DFT results

* Cr₂NaRb₃Br₉ (P3̄m1, No. 164): r2SCAN+U+rVV10 shifted to the HSE06 gap n(E ⊥ c) at 589 nm 1.95, refractive index for 589 nm light polarised parallel to the c-axis 1.82
* MnThSe3 (Cmcm): r2SCAN shifted to the HSE06 gap refractive index na at 589 nm 3.34, refractive index nb at 589 nm 3.32, refractive index for 589 nm light polarised parallel to the c-axis 3.30
* UCs₂S₂Cl₄ (C2/m, No. 12): HSE calculated smallest valence-to-conduction band separation at the same k-point 2.88 eV, calculated SOC-corrected band gap 2.51 eV, calculated smallest direct gap including spin–orbit coupling (SOC) 2.55 eV
* Al₄AuPt (P4/mmm, No. 123): r²SCAN EFG tensor eigenvalue Vzz for Al -0.93 ×10²¹ V/m², Al-site field-gradient asymmetry parameter 0.84, modulus of the aluminum nuclear quadrupole coupling e²Qq/h 3.29 MHz, Al NQR frequency ν_NQR (highest line) 0.893 MHz
* AlCuPd₂ (I4/mmm, No. 139): r²SCAN bulk modulus 177 GPa
* Li4FeO4 (P-1): HSE calculated smallest valence-to-conduction band separation at the same k-point 1.90 eV
* U₂CmO₆ (Cc, No. 9): r2SCAN+U volume 13.6 Å³ per atom
* MnMoO3(SeO3)·H2O (P-1): r2SCAN+U effective electron mass at 8° to the [110] direction 2.8 m_0, effective electron mass at 12° to the [11̄0] direction 8.6 m_0, me* at 4° from c 35 m_0
* Ga₃Mg (I4/mmm, No. 139): r²SCAN bulk modulus 58 GPa
* PtBaSi (P2₁/c, No. 14): r²SCAN intraband plasma frequency 2.22 eV, square root of the mean-square Fermi velocity 3.62 ×10⁵ m/s, product of electrical resistivity ρ and carrier mean free path λ 38.4 ×10⁻¹⁶ Ω m², smallest intraband plasma frequency 1.77 eV, plasma frequency along the direction where it is highest 2.52 eV, product of bulk resistivity and mean free path (ρ0λ) along the optimal axis 31.2 ×10⁻¹⁶ Ω m²
* ZnPbCl₄ (I4₁/amd, No. 141): r2SCAN+rVV10 electron band mass 1.20 m_0
* ZrNa₂S₃ (C2/m, No. 12): HSE calculated smallest valence-to-conduction band separation at the same k-point 2.86 eV, calculated SOC-corrected band gap 2.68 eV